When N(O) in wurtzite zinc oxide (charge +1, spin 1, about C1 symmetry, nucleus: Zn with 3 O at 1.92 Å and 1 N at 2.19 Å, 2.19 Å from the atom with the most spin, mean of 2 alike) is calculated with HSE06 (remark: this charge is never the stable one; the isotropic part lacks core polarization), the isotropic hyperfine coupling constant of ⁶⁷Zn is -24.9 MHz and the ⁶⁷Zn dipolar hyperfine coupling T (A∥ = a_iso + 2T) is 4.28 MHz.